First-principles data

| Compound | Space group | Case | Theory | Remark | Result |
|---|---|---|---|---|---|
| PtIrCu₂Al₆ | P3m1 | - | MACE-MPA-0 (machine-learned potential) | - | elastic stiffness coefficient c44 65.17 GPa; Poisson's ratio from the Hill-averaged bulk and shear moduli 0.281; longitudinal sound velocity vl (polycrystalline) 5.594 km s⁻¹; isotropic aggregate VS 3.089 km s⁻¹; Debye temperature (elastic) 411.3 K |
| W2CoNi4Cu | P4/mmm | - | SevenNet-0 (machine-learned potential) | without LO-TO splitting | ω_max(Γ) 234 1/cm |
| Mg₄Te₂I₃Br | Cm | - | rVV10 | - | harmonic mean of the directional hole effective masses 0.497 m_e; G_VRH 13.09 GPa; Hill-averaged Young's modulus 33.31 GPa; Poisson's ratio from the Hill-averaged bulk and shear moduli 0.272 |
| Ca2CuF8 | C2/m | +2% biaxial strain in the (010) plane | hybrid DFT (HSE06) | - | net magnetization 0.1 Bohr magnetons per atom |